Computed values

compound; case; method; remark; initial-state O 1s binding-energy shift (relative to its element's mean in the defect-free film) [eV]; initial-state O 1s binding-energy shift (relative to the same atom without the defect) [eV]
a-InGaZnO4 (cooling rate 3 K/ps); "O atom (bonded to 3 In and 1 Ga; 3.23 Å from the defect) at an O vacancy (charge 0; the missing O was bonded to 2 In and 1 Ga; nearest metals Ga at 1.6 Å, In at 1.8 Å, In at 2.4 Å, Ga at 3.3 Å and Zn at 3.4 Å)"; r2SCAN meta-GGA; "not checked against measurements; a learned potential made the glass; with the core hole its sign may differ"; 0.06; -0.16